First-principles data

O-site N in amorphous Ga-Zn mixed oxide ([Ga]:[Zn] = 1:5), mean across sites
functional: HSE06 (relaxed in HSE06)
remark: a learned potential made the glass; not checked against measurements, and a related check on crystals missed
transition level ε(+1/0) measured down from the CBM: 1.25 eV
transition level ε(0/-1) measured down from the CBM: 0.96 eV
transition level ε(+1/-1) measured from the VBM: 1.45 eV
transition level ε(+1/0) measured from the VBM: 1.30 eV
transition level ε(0/-1) measured from the VBM: 1.60 eV

N_O in amorphous In-Ga-Zn-O (In:Ga:Zn = 4:2:3), on O site, pre-defect bond distances to Ga/In/In = 1.85/2.09/2.14 Å
functional: HISS
remark: a learned potential made the glass; not checked against measurements, and a related check on crystals missed; a single hole may be bound too weakly; one site in one model
transition level ε(+1/0) measured down from the CBM: 1.78 eV
transition level ε(+1/0) measured from the VBM: 1.37 eV

O-site N in amorphous In-Ga mixed oxide ([In]:[Ga] = 1:1), O site, d(Ga–O) = 1.90, 1.92 Å and d(In–O) = 2.24 Å in the defect-free cell
functional: HSE06 (relaxed in HSE06)
remark: a learned potential made the glass; not checked against measurements, and a related check on crystals missed; one site in one model; may include the glass's own relaxation; includes a lasting rearrangement of the glass
transition level ε(+1/0) measured down from the CBM: 0.56 eV
transition level ε(+1/-1) measured from the VBM: 1.90 eV
transition level ε(+1/0) measured from the VBM: 2.10 eV

N on O's site in amorphous In-Ga-Zn oxide (In:Ga:Zn = 1:2:1), at an O site originally bonded to Ga at 1.84 Å, Ga at 1.93 Å, In at 2.10 Å, Zn at 2.30 Å
functional: HISS
remark: a learned potential made the glass; not checked against measurements, and a related check on crystals missed; a single hole may be bound too weakly; one site in one model
transition level ε(+1/0) measured down from the CBM: 0.88 eV
transition level ε(0/-1) measured down from the CBM: 2.02 eV
transition level ε(+1/0) measured from the VBM: 2.70 eV
transition level ε(0/-1) measured from the VBM: 1.56 eV